Computed values

PdBi intermetallic (space group P6<sub>3</sub>/mmc); DFT (r2SCAN); density ρ: 11.58 g cm⁻³; cohesive energy E<sub>c</sub>: 3.39 eV/atom; DOS at the Fermi level: 0.435 per eV per atom; vs observed: PdBi (sobolevskite, P63/mmc): density 11.88 g/cm³ (X-ray density)
LaNd2Ta3O12 (space group Cmc21); r2SCAN+rVV10; density ρ: 8.06 g cm⁻³; E<sub>hull</sub> (compound itself excluded from the hull): 31 meV atom⁻¹